First-principles data

Au(111)/Mg4Nb2O9(0001) Schottky contact; r²SCAN+rVV10 with HSE06 band edges (remark: this method failed a lab check: a barrier's change between two metals on one substrate); Schottky barrier height for electrons 2.83 eV; Schottky barrier height for holes 2.42 eV
Fd-3m ZnCr2O4(111) on P63/m Ba4Ta2O9(0001); r²SCAN+rVV10; interfacial work of separation 1.33 J/m2; smallest cross-interface atomic separation 1.95 Å; interface dipole barrier 2.90 eV
Mg2Si(110) deposited on CuInSe2(101); r²SCAN+rVV10; interfacial work of separation 1.15 J/m2; smallest cross-interface atomic separation 2.56 Å; interface dipole barrier -0.947 eV
Ba2HfS4(001) deposited on SrSe(100); r²SCAN+rVV10; interfacial work of separation 0.422 J/m2; smallest cross-interface atomic separation 3.11 Å; interface dipole barrier -0.361 eV
1L-MoS2/1L-WSSe; r²SCAN+rVV10 with HSE06 band edges (remark: this method failed a lab check: barrier for holes); barrier height for holes going from the bottom layer to the top layer 0.979 eV
SrRuO3(010) deposited on FeP2(101); r²SCAN+rVV10 (remark: this method failed a lab check: work of separation); interfacial work of separation 2.86 J/m2
MgO(100)/InGaP2(100) [zincblende (110)]; r²SCAN+rVV10 with HSE06 band edges; barrier height for holes going from the film to the substrate -1.96 eV; barrier height for electrons going from the substrate to the film 2.96 eV
ZrB2(10-11) deposited on trigonal La2O3(01-11); r²SCAN+rVV10 (remark: this method failed a lab check: work of separation); interfacial work of separation 1.42 J/m2
P63/mmc AlTi4N3(0001) on I4/m Hf5Te4(110); r²SCAN+rVV10; interfacial work of separation 2.54 J/m2; smallest cross-interface atomic separation 2.74 Å; ΔΦ (film relative to the substrate) 1.40 eV
hexagonal GeMn3 (P63/mmc, No. 194), (10-10) surface plane; DFT (r2SCAN); work function φ 4.21 eV
Fm-3m CdO(100) on F-43m CdTe(100); r²SCAN+rVV10 with HSE06 band edges; barrier height for holes going from the film to the substrate -0.952 eV; barrier height for electrons going from the substrate to the film -1.37 eV
P63/mmc Ti2AlN(0001) on Cmcm Ca3VN3(010); r²SCAN+rVV10 (remark: this method failed a lab check: work of separation); interfacial work of separation 2.16 J/m2